Hf4Ni3P8 (P-4m2) was studied in r²SCAN (remark: metallic, and in good metals electrons carry most of the heat), where its bulk/shear modulus ratio equals 1.99, its longitudinal wave speed c_L equals 5.64 km s⁻¹, its shear wave velocity equals 3.09 km s⁻¹, its v_m equals 3.44 km s⁻¹, its θ_D equals 418 K and its glass limit of κ_lat equals 1.1 W m⁻¹ K⁻¹.